Computed values

With r²SCAN, we obtain for a water molecule added to amorphous gallium–zinc oxide (Ga:Zn = 5:1), either intact or as two hydroxyl groups (at a site beside a void where it rests at charge 0 as a whole molecule, with O bonded to Ga at 2.05 Å) (remark: a learned potential made the glass; not checked against measurements, and a related check on crystals missed; one site in one model; includes a lasting rearrangement of the glass) an energy of the hydroxyl pair with respect to the undissociated molecule of 0.35 eV.